ZrSiO4 (space group I41/amd), Al on Si's site next to interstitial H, charge +1, spin 1/2, about C1 symmetry, nucleus: H with 1 O at 0.98 Å and 1 Zr at 2.53 Å, part of the defect, 2.53 Å from the atom with the most spin / r2SCAN on HSE06 geometries / isotropic ¹H hyperfine coupling a: 0.69 MHz / axial ¹H hyperfine coupling b (A∥ = a + 2b): 2.97 MHz / net spin on the atom (in its Voronoi cell): 0.000 electrons